compound & symmetry & functional & result \\
\hline
Li2NbS3 & P-1 & r2SCAN & cell volume per atom 16.9 Å3/atom \\
Cs₂CeNp₃O₁₂ (cesium cerium neptunium oxide) & R-3m, No. 166 & r2SCAN shifted to the HSE06 gap & refractive index at 589 nm (E ⊥ c) 2.07; refractive index along the c axis at 589 nm 2.09 \\
La-Ni-Zn compound LaNiZn & C2/m, No. 12 & r2SCAN & g(EF) 0.62 per eV per atom \\
Ta-Ru-Pt compound TaRuPt₂ & I4/mmm, No. 139 & r2SCAN & position of the reflectivity dip 440 nm; reflectivity at the dip 56 % \\
Cs2PbFeCl6 & Immm & r2SCAN+U+rVV10 shifted to the HSE06 gap & threshold energy for direct absorption of 10 per micrometer 4.36 eV; α_dir(589 nm) 0.00 per μm; ideal solar conversion efficiency of a 0.5 micron thick PV cell without phonon-assisted absorption 0.1 % \\
LaPt₃As (lanthanum platinum arsenide) & P4/nmm, No. 129 & r2SCAN & ⟨ε2^inter⟩ (800–2500 nm) 34 \\
Ga₂MoO₄(SeO₃)₂ & Pnma, No. 62 & r2SCAN & electron effective mass 5.50 m₀ \\
Sm-Ni-In compound SmNiIn & P-62m, No. 189 & r2SCAN & bulk modulus B 88 GPa \\
ScMgPdSn & F-43m & r2SCAN & N(EF) including spin-orbit coupling 0.36 per eV per atom \\
K2GaTiCl6 & P-1 & HSE06 & max abs(m) in Ti atomic spheres 0.83 μB \\
TiV2W & Fm-3m & r2SCAN & Curie point temperature 314 K; mean-field estimate of the ordering temperature 356 K; paramagnetic Curie temperature θp 356 K; energy width of the spin-wave spectrum 282 meV \\
Ca2MnNi4As3 & P-4m2 & r2SCAN & average Ca Bader charge 1.39 e; average Mn Bader charge 0.57 e; average Ni Bader charge -0.27 e; average As Bader charge -0.76 e \\
Ba₉Bi₃N₂ (barium bismuth nitride) & P-3m1, No. 164 & r2SCAN+rVV10 & E_form -0.94 eV per atom \\
C9H6OS & Pc & r2SCAN+rVV10 shifted to the HSE06 gap & n∞ 1.97; electronic dielectric constant 3.89; index of refraction at 589 nm 2.08; long-wavelength refractive-index anisotropy 0.622; Δn(589 nm) 0.755; νd 11 \\
VCoRuSi (vanadium cobalt ruthenium silicide) & F-43m, No. 216 & HSE06 & calculated smallest valence-to-conduction band separation at the same k-point 1.00 eV \\
Cu(SCN)₂ & P-1, No. 2 & r2SCAN+rVV10 & S quadrupolar coupling magnitude 33.1 MHz; max. NQR freq. (S) 17.3 MHz \\
RbRe2O2F9 & P2/c & r2SCAN+rVV10 & mean atoms-in-molecules (AIM) basin volume for Rb 23.8 Å3; mean atoms-in-molecules (AIM) basin volume for Re 9.6 Å3; mean atoms-in-molecules (AIM) basin volume for O 15.7 Å3; mean atoms-in-molecules (AIM) basin volume for F 14.0 Å3 \\
Ta-Nb-In compound TaNb₂In & P4/mmm, No. 123 & r2SCAN & occupation n_5d per Ta atom 4.0; band center ε_5d − EF of occupied Ta states -1.92 eV; occupation n_4d per Nb atom 4.3; band center ε_4d − EF of occupied Nb states -2.02 eV; occupation n_5s per In atom 1.0; band center ε_5s − EF of occupied In states -6.48 eV \\
BaNi₃(CO₃)₄ & R32, No. 155 & r2SCAN+U & calculated band gap 3.57 eV \\
Sr-Ni-Zn compound Sr₂NiZn₇ & P-4m2, No. 115 & r2SCAN & theoretical density 5.91 g/cm3 \\
Sc2Co3Si5 & C2/c & r2SCAN & d ln μ/d ln V of the magnetic moment μ 3.95; bulk modulus 160 GPa \\
CsTlGeOS2 & C2/m & r2SCAN+rVV10 & O quadrupolar coupling magnitude 5.57 MHz; max. NQR freq. (O) 1.48 MHz \\
Ca-Au-Sn compound Ca₂AuSn & Amm2, No. 38 & r2SCAN & bare Drude plasma energy 3.36 eV; minimum unscreened plasma energy over polarizations 2.04 eV; lowest plasmon frequency 5.79 eV; opaque-surface solar absorptance α_sol 46 %; fraction of daylight transmitted by a 10-nm-thick film 30 %; energy width ΔE of the hyperbolic window 0.48 eV \\
Li₂Pb₃PaS₆ (lithium lead protactinium sulfide) & C2/m, No. 12 & r2SCAN & conduction-band density-of-states effective mass 1.7 m₀; NC (300 K) 5.7e+19 cm⁻³; ΔE to next CB (same spin) 0.00 eV; absolute energy difference between the majority- and minority-spin conduction band edges 0.13 eV; DOS effective mass m*_DOS (holes) 15 m₀; Nv at 300 K 1.4e+21 cm⁻³ \\
RaSrCaSeO6 & F-43m & HSE06 & calculated band gap 4.25 eV \\
Sr₄Nb₂O₉ (strontium niobium oxide) & P6₃/m, No. 176 & r2SCAN + SOC & spin-splitting energy ΔE (VB) 0.00 meV; linear-in-k valence-band spin-splitting parameter 0.00 eV Å; SOC-induced conduction-band spin splitting 0.00 meV; conduction band spin splitting parameter αc 0.00 eV Å \\
In₂SnTe₂ (indium tin telluride) & C2/m, No. 12 & r2SCAN+rVV10 & N(EF) including spin-orbit coupling 0.019 per eV per atom \\
CaGeP₂ & I-42d, No. 122 & r2SCAN + SOC & spin-splitting energy ΔE (VB) 0.00 meV; SOC-induced conduction-band spin splitting 5 meV \\
MgS₂O₆F₂ & P-3, No. 147 & r2SCAN+rVV10 shifted to the HSE06 gap & threshold energy for direct absorption of 1 per micrometer 9.15 eV; calculated onset energy in excess of the band gap Eg 0.79 eV; threshold energy for direct absorption of 10 per micrometer 10.25 eV; α_dir(589 nm) 0.00 per μm; ideal solar conversion efficiency of a 0.5 micron thick PV cell without phonon-assisted absorption 0.0 % \\
gratonite (Pb₉As₄S₁₅) & - & r2SCAN+rVV10 & Pugh's ductility index (B/G) 2.10; longitudinal acoustic velocity 3.06 km/s; S-wave velocity VS 1.65 km/s; vm 1.84 km/s; ΘD 186 K; minimum lattice thermal conductivity κ_min 0.41 W/m·K \\
LaNiNb₂N₄ (lanthanum nickel niobium nitride) & Cmcm, No. 63 & r2SCAN & volume-normalized absorption cross section of a small nanosphere in water (400–700 nm) 13 μm²/μm³; volume-normalized absorption cross section of a small nanosphere in water (700–1350 nm) 3.4 μm²/μm³ \\
ZrVO₄ (zirconium vanadium oxide) & I4₁/a, No. 88 & r2SCAN+U shifted to the HSE06 gap & calculated onset energy in excess of the band gap Eg 0.13 eV; threshold energy for direct absorption of 10 per micrometer 4.31 eV; α_dir(589 nm) 0.00 per μm; ideal solar conversion efficiency of a 0.5 micron thick PV cell without phonon-assisted absorption 14.1 % \\